We ran r²SCAN+rVV10 on thiophene adsorbed on amorphous SiO2 with 4.1 Si-CH3 per nm² (molecular adsorption, coverage 0.69 nm⁻²) (remark: one small patch, and a learned potential made the glass) and found that its min. nonbonded d(C···H), C in adsorbate, H in surface is 2.67 Å.
When ThCr2Si2-type ScCo2Si2 (r²SCAN geometry) is calculated with PBEsol + Boltzmann transport with a constant mean free path (remark: the same calculation in r2SCAN missed its lab check), the Hall carrier concentration nH at 295 K (from the magnitude of the mean RH) is 3.18 ×10²² cm⁻³ and the μH(295 K) per nm of mean free path is 1.42 cm2/V·s.
We ran r2SCAN on an O atom (bonded to 2 In and 2 Zn; 2.99 Å from the defect) at interstitial H (charge -1; as a hydroxyl; nearest metals Zn at 2.0 Å, In at 2.4 Å, In at 2.7 Å, In at 2.7 Å and In at 3.0 Å) in amorphous In-Zn mixed oxide with a molar In-to-Zn ratio of 1:1 (remark: not checked against measurements; a learned potential made the glass; metals trap two of the electrons, and in HSE06 such forms are almost never as stable as charge +1; without the cell's charged background, about 0.2 eV higher per unit of positive charge; with the core hole its sign may differ) and found that its O 1s XPS binding energy shift (initial-state approximation) referenced to the mean of all O sites in the defect-free film is -0.02 eV and its O 1s BE shift (initial state only, same atom, defective minus pristine) is 0.06 eV.
When a freestanding (111)-oriented ZrO2 thin film 10 cation layers thick, cut from the ferroelectric orthorhombic Pca2_1 phase (polar c axis, bare surfaces) is calculated with r²SCAN+rVV10 (remark: not checked against measurements), the bulk energy of the parent phase with respect to monoclinic P21/c bulk is 34.8 meV per cation and the vacuum level (VL) offset of the +P face with respect to the −P face is -3.30 eV.
When an In atom (bonded to 5 O; to 6 O without the defect; 2.15 Å from the defect) at an O vacancy (charge 0; the missing O was bonded to 3 In; nearest metals In at 1.7 Å, In at 2.0 Å, In at 2.1 Å, In at 3.7 Å and In at 3.7 Å) in amorphous In-Ga mixed oxide with a molar In-to-Ga ratio of 3:1 is calculated with HSE06 on r²SCAN geometries (remark: such values missed their lab check, which had only other elements; a learned potential made the glass; the structure isn't a minimum in HSE06; it may ionize in a larger cell), the indium-115 quadrupolar coupling C_Q is -168 MHz.
We ran r²SCAN+rVV10 on Cl-adsorbed β-Si3N4(10-10) (13.6 atoms/nm² added to the pristine surface) (1.32 nm² supercell) (remark: a rebuilt layer, which a real surface needn't reach) and found that its initial-state mean Bader charge of the surface silicon atoms that go on to bond 1 added Cl is 3.14 e, its mean Bader charge of surface Si bonded to 1 added Cl, after modification is 3.15 e, its average initial length of the Si–N back bonds left unbroken by the modification, for surface Si atoms that bond to 1 added Cl is 1.716 Å and its dbb(Si–N), mean over intact back bonds, after modification, surface Si bonded to 1 added Cl is 1.738 Å.
We ran rev-vdW-DF2 on solid C4H16B2N2 (SMILES C[N+]1(C)[BH2-][N+](C)(C)[BH2-]1) (molecular solid, space group: P-1, formula units per primitive cell: 1) (remark: this method missed its lab check on differences between like compounds; this functional's sublimation energies depend on the pseudopotentials) and found that its static sublimation energy without vibrational contributions is 73.4 kJ mol⁻¹, its ΔH_subl at T = 298 K is 68.4 kJ mol⁻¹, its negative of the intermolecular contribution to the lattice energy (−U_inter) is 74.3 kJ mol⁻¹ and its intramolecular energy change on going from the crystal conformation to the relaxed gas-phase conformation is -0.9 kJ mol⁻¹.
We ran PBEsol on r²SCAN geometries on O_N at the (10-10) IDB* inversion domain boundary in GaN (space group P63mc, No. 186) (charge state +1) (remark: not checked against measurements) and found that its segregation energy at the site closest to the fault plane (negative = bound) is -0.189 eV.
When RhBi2 (space group P-1) (r2SCAN structure, axes a < b < c) is calculated with HSE06 + Boltzmann transport with a constant mean free path (remark: not checked against measurements; without dispersion, so weakly bound layers or chains may lie too far apart), the three-axis-averaged transverse orbital Δρ/ρ(0) at Bℓ = 100 T nm (ℓ the mean free path) is 6.5 %, the three-axis-averaged transverse orbital Δρ/ρ(0) at Bℓ = 1000 T nm (ℓ the mean free path) is 160 %, the longitudinal Lorentz-force magnetoresistance Δρ/ρ0 (three-axis mean, B × mean free path = 100 T nm) is 2.9 % and the longitudinal Lorentz-force magnetoresistance Δρ/ρ0 (three-axis mean, B × mean free path = 1000 T nm) is 42 %.
We ran RPBE//rev-vdW-DF2 on the dissociation of adsorbed CH3CHCH2 into adsorbed CH2CHCH2 and H on the Al/Rh-terminated RhAl(110) surface (remark: not checked against measurements) and found that its reaction energy relative to isolated adsorbed species, without coadsorbate interactions is 0.07 eV.
We ran ωB97M-V//ωB97X-D3(BJ) on electron-impact ion-pair formation from gas-phase AlClI giving AlI⁺ and Cl⁻ (remark: not checked against measurements) and found that its thermodynamic energy threshold E_thr at 0 K is 8.13 eV.
When the reaction cyclo[CH(Si)CHCHCHCH]* → (Cp)* + Si* on Ni-terminated δ-Ni2Si(100) (axes b < a < c) is calculated with harmonic transition-state theory on r²SCAN+rVV10//rev-vdW-DF2 (remark: the same calculation in rev-vdW-DF2 missed its lab check on barriers; the surface itself rearranges), the lg(k_rev/s⁻¹) at 300 °C, site-normalised, unit coverages is 10.2.